Computed values

HfS3 (space group P21/m, #11) (wavelength: 589) was studied in HSE06 with independent particles, at long wavelengths, where its HSE06 independent-particle refractive index in the long-wavelength limit equals 2.61 and its static-limit birefringence Δn(0) at the HSE06 independent-particle level equals 0.261.
In experiments on SiC (F-43m), the refractive index is 2.65 (cubic, at 589 nm). In experiments on SiC (phase not stated), the size of the birefringence is 0.043 (single crystal, at 589 nm). Within HSE06 with independent particles, at long wavelengths, 3C-SiC (space group F-43m) (wavelength: 589) is found to have a HSE06 independent-particle refractive index in the long-wavelength limit of 2.44 and a static-limit birefringence Δn(0) at the HSE06 independent-particle level of 0.000.
BiCdO3 (space group R3, #146) (wavelength: 450) was studied in HSE06 with independent particles, at long wavelengths, where its HSE06 independent-particle refractive index in the long-wavelength limit equals 2.28 and its static-limit birefringence Δn(0) at the HSE06 independent-particle level equals 0.139.